Compound & Symmetry & Case & Theory & Remark & Result \\
\hline
macedonite (PbTiO3) & - & F-on-O substitution, on the 1b site with 1 Ti neighbours at a mean 1.76 Å & HSE06 & a further charge may be stable; this method missed its lab check & maximum stable charge state 1 e; minimum stable charge state 0.00 e \\
cubic Y2O3 & - & W in an interstitial position & HSE06 & a lower state may be missing; a further charge may be stable; this method missed its lab check & maximum stable charge state 6 e; minimum stable charge state 0.00 e \\
monoclinic Ga2O3 & - & Zn-on-Ga substitution, on the 4i site with 4 O neighbours at a mean 1.85 Å & r2SCAN with HSE06 band edges & a further charge may be stable; this method missed its lab check & maximum stable charge state 0.00 e; minimum stable charge state -1 e \\
Ge & - & substitutional Se impurity & r2SCAN with HSE06 band edges & a further charge may be stable; a charge may not be stable; this method missed its lab check & maximum stable charge state 2 e \\
rhombohedral Sb2Te3 & - & C-on-Te substitution, on the 6c site with 3 Sb neighbours at a mean 3.00 Å & HSE06 & a further charge may be stable; this method missed its lab check & maximum stable charge state 0.00 e; minimum stable charge state -2 e \\
YAG (Y3Al5O12) & - & Ta-on-Al substitution, on the 16a site with 6 O neighbours at a mean 1.92 Å & r2SCAN with HSE06 band edges & - & maximum stable charge state 2 e; minimum stable charge state -1 e \\
zinc-blende CdS & - & Li-on-Cd substitution & r2SCAN with HSE06 band edges & a further charge may be stable; this method missed its lab check & maximum stable charge state 1 e; minimum stable charge state -1 e \\
GaAl7N8 & Cm & Cr on Ga's site, an ordered alloy & DD-RSH-CAM & this method missed its lab check & maximum stable charge state 1 e \\